wurtzite AlN (P63mc), Ge on Al's site next to Hf on Al's site, charge +1, spin 1/2, about C1 symmetry, nucleus: N with 3 Al at 1.89 to 1.91 Å and 1 Ge at 1.92 Å, 1.92 Å from the atom with the most spin by DD-PBE0 on HSE06 geometries (remark: this charge is never the stable one) => isotropic ¹⁴N hfcc 37.7 MHz, axial part b of the ¹⁴N hyperfine interaction (A∥ = a_iso + 2b) 3.45 MHz, quadrupolar coupling constant C_Q for nitrogen-14 1.76 MHz, spin-up minus spin-down electron count in the atom's Voronoi cell 0.083 electrons
amorphous SiO2 surface carrying 4.1 × 10¹⁴ OH/cm², band of the scissor of CH2 bonded to two C (mixed with the antisymmetric deformation of CH3 bonded to C; one mode per cell) at the reacting site after the step O-H* + O-Si(nPr)Cl2* → (O)2Si(nPr)Cl* + HCl (earlier: Si(nPr)Cl3 binds at O-H and loses Cl as HCl), 1.5 nm² per periodic cell by rev-vdW-DF2 (remark: not checked against measurements; one small patch, and a learned potential made the glass; the product may have lower forms) => per-cell infrared absorption intensity for light polarized normal to the surface 0.4 km/mol
diamond cubic elemental silicon, Ge(Si)-Au(Si) associate, charge 0, spin 3/2, about C3v symmetry, nucleus: Au with 3 Si at 2.42 Å and 1 Ge at 2.52 Å, part of the defect and with the most spin by HSE06 hybrid DFT (remark: transition-metal guests' couplings missed their lab check; the ground state is unsure; the orbital term is left out, and may be large) => ¹⁹⁷Au principal hyperfine coupling constant of smallest magnitude -41.7 MHz, middle-magnitude ¹⁹⁷Au hyperfine A-tensor eigenvalue -41.7 MHz, ¹⁹⁷Au principal hyperfine coupling constant of largest magnitude -44.2 MHz, core-polarisation part of the ¹⁹⁷Au Fermi-contact coupling -4.28 MHz
clean Rh(111) surface, C atom (bonded to O and Co, and to Rh of the surface; one of 4 alike) of intact adsorbed dicobalt hexacarbonyl tert-butylacetylene, adsorption density 1.01 nm⁻² by RPBE ΔSCF on r2SCAN+rVV10 geometries (remark: its lab check passed, but had no case like this; partly dissociated, with a bond stretched by over 18%; at best metastable, as a reacted form is lower) => C 1s core-level binding energy (CLBE, Fermi-level reference, aligned to one measured peak) 285.36 eV
scandium trialuminide (Al3Sc) (No. 221), freestanding 0.71 nm (111) film, 3 atomic layers thick, top surface covered by an ordered fluorine overlayer at 3.5 atoms nm⁻², T = 300 K, current ∥ [10-1] by RPBE on rescaled r2SCAN geometries (remark: not checked against measurements) => bulk-normalized conductivity (CRTA, same τ as bulk) 0.233
reaction Ru(C6H6)(chd)* + O* → Ru(cyclo[CH2CHCHCHCHCH])(C6H6)* + OH* on Ru(10-15) precovered with 5.9 O per nm², 1.69 nm² cell, chd: 1,3-cyclohexadiene by harmonic transition-state theory on r2SCAN+rVV10//rev-vdW-DF2 (remark: the same calculation in rev-vdW-DF2 missed its lab check on clean surfaces' barriers; the layer rearranges into a higher form than its reference, and a lower one may exist; an adsorbate's ring lies on the surface, and has nearly left its metal; the barrier may be far too high, as the path may not begin at the reactant's lowest pose; the search may have missed a lower arrangement of the layer; may be too fast, as any rise to the separated fragments isn't counted) => log10 of the forward reaction rate per site in s⁻¹ at unit coverages and 200 °C -4.3, log10 of the forward reaction rate per site in s⁻¹ at unit coverages and 300 °C -1.2, log10 of the forward reaction rate per site in s⁻¹ at unit coverages and 400 °C 0.9
an O vacancy near the interface of Al-doped HfO2/SiO2 on Si(001), 0.2 Å into the amorphous HfO2 from interface 3, the second interface of SiO2 with HfO2, total charge 0, reaction: the O vacancy + H2 → 2 H on its cations by RPBE (remark: one path at one site in one model; may include a change elsewhere in the stack; not checked against measurements) => initial-state energy relative to the isolated neutral site and gas-phase H2 0.37 eV, apparent reaction barrier measured from the isolated neutral site and gaseous H2 0.76 eV, energy of the final state with respect to the neutral site plus free H2 0.50 eV
ordered In0.5Al0.5P (No. 115), Re(Al) by DD-RSH-CAM (remark: spin-orbit coupling matters here, and is left out; less sure for a partly filled d or f shell) => (+/0) thermodynamic transition level above the valence band edge 0.78 eV, (+/0) thermodynamic transition level below the conduction band edge 1.60 eV, (0/-) thermodynamic transition level above the valence band edge 1.86 eV, (0/-) thermodynamic transition level below the conduction band edge 0.51 eV